With r²SCAN, we obtain for Na3WO4Cl in P4/nmm a phonon free energy Fph(50 K) of 54 meV per atom, a phonon free energy Fph(100 K) of 51 meV per atom, a phonon free energy Fph(200 K) of 37 meV per atom, a phonon free energy Fph(298 K) of 13 meV per atom, a phonon free energy Fph(600 K) of -97 meV per atom and a phonon free energy Fph(1000 K) of -300 meV per atom.